{"formula": "CaMg3C6", "sg": "Pm", "xc": "r2SCAN", "volume per atom [Å³ per atom]": 13.6}
{"formula": "Mn3Fe4Co", "sg": "Pmm2", "xc": "MEAM (force field)", "volume per atom [Å³ per atom]": 11.9}